Simulation summary

Calculations on a random solid solution of Sn₀.₆₁₉Pt₀.₃₈₁Se₂ (No. 164) with r2SCAN+rVV10 yield an alloy mixing energy E_mix of -17.4 meV/atom, a regular solution parameter Ω of -0.222 eV per shared site, a net magnetic spin moment μ_spin of 0.00 μB/atom, a ρ of 6.83 g/cm3 and a relative volume deviation from Vegard's law of 1.9 %.

Calculations on substitutional beryllium on the silicon site in 4H-SiC (2b site (1/3, 2/3, 0.25)) with DD-RSH-CAM yield a spectral width of the emission at room temperature (e⁻ capture, initial q = -1) of 0.55 eV.

Calculations on the FeF₃(100) surface (No. 221) (half a layer of F termination above FeF₂, from the bulk band edges) with HSE06 hybrid DFT yield an electron affinity χ of 6.20 eV.

With r2SCAN with HSE06 band edges, we obtain for Ca2Sn (Pnma) a p-type Fermi-level pinning energy relative to the valence band maximum of -0.89 eV and an n-type doping limit below the CBM of -0.68 eV.

Calculations on a random solid solution of Ir₀.₇₅Rh₀.₂₅O₂ (No. 136) with r2SCAN meta-GGA yield an atomic volume of 10.6 Å^3/atom.

Calculations on C migration by the interstitial mechanism in GaSb (zinc-blende, charge 0) with HSE06 hybrid DFT yield a migration energy for three-dimensional diffusion of 0.48 eV.

With HSE06 hybrid DFT, we obtain for Ge on Al's site in α-Al2O3 (R-3c) (remark: shallow levels aren't counted) a highest stable charge state of 1 e.

Calculations on a neutral S vacancy in Cd5TeS4 (I-4m2) (site 4f at 0 0.5 0.64, S-rich) with r2SCAN+rVV10 yield a ΔEf of 2.91 eV.